Computed values

Within PBEsol ΔSCF on r2SCAN+rVV10 geometries, a surface Ni atom (bonded to 5 Si, and to 2 C of the adsorbate; 0.1 Å above the adsorbate-free surface's top heavy atom) beside reacted Pt(MeCp)Me3 (split into C2H6Pt (on Ni and Si), C6H7 (on Ni and Si) and CH3 (on Si)) on clean (010)-oriented NiSi surface (Pnma convention, b shorter than a and c) (adsorbed at a surface density of 0.89 × 10¹⁴ per cm²) (remark: its lab check passed, but had no case like this; the thin slab distorts; the surface is metastable, as it has a lower form; other products may be lower) is found to have a Ni 2p3/2 chemical shift referenced to the substrate's own Ni 2p3/2 line of -0.84 eV.
Within RPBE ΔSCF on r2SCAN+rVV10 geometries, a Ni atom (in C3NiO3; bonded to 3 C, and to 3 Pt of the surface) of the adsorbed product of the step Ni(CO)4 → Ni(CO)3* + CO* on clean Pt(111) (adsorbed at a surface density of 0.94 × 10¹⁴ per cm²) (remark: not checked against measurements; the program warned about the relaxation's electronic state; the product may have lower forms; less sure for a transition metal in a compound) is found to have a work-function-corrected Ni 2p3/2 binding energy shift vs. Ni with 4 bonded C neighbours in Ni(CO)4 vapour (Φ of the adsorbate-free surface added) of -2.84 eV.